formula & system & theory & remark & result \\
\hline
180° domain wall on (010) in polar orthorhombic (Pca21) ZrO₂ & with the tetragonal pattern reversed and the polar layers shifted by half a cell, at -1% biaxial strain across the polar axis & LDA on r2SCAN+rVV10 geometries & not checked against measurements; the cell's two walls differ & domain wall energy 266 mJ/m²; barrier for the whole wall to move one step, with oxygen staying in its cation tetrahedron 282.3 mJ/m² \\
180° domain wall on (010) in polar orthorhombic (Pca21) HfO₂ & tetragonal pattern unchanged across the wall, polar layers lined up, nonpolar axes a and b strained by 0% and +3%, respectively & GGA-PBEsol & not checked against measurements & domain wall energy 293.6 mJ/m²; polarization step across the wall, oxygen staying in its cation tetrahedron 100.6 μC/cm² \\
180° domain wall on (010) in polar orthorhombic (Pca21) Hf₀.₅Zr₀.₅O₂ & with the tetragonal pattern kept and the polar layers in register, cations ordered in planes that alternate along c, at +1% biaxial strain across the polar axis & LDA on r2SCAN+rVV10 geometries & not checked against measurements & domain wall energy 362.1 mJ/m²; barrier for the whole wall to move one step, with oxygen staying in its cation tetrahedron 43.1 mJ/m² \\
(10-10) 180° domain wall in wurtzite ZnO & m-plane IDB*, -2% basal-plane biaxial strain & LDA on r2SCAN+rVV10 geometries & not checked against measurements & domain wall energy 215.5 mJ/m²; energy barrier for domain-wall motion by one step, per unit area 340.1 mJ/m² \\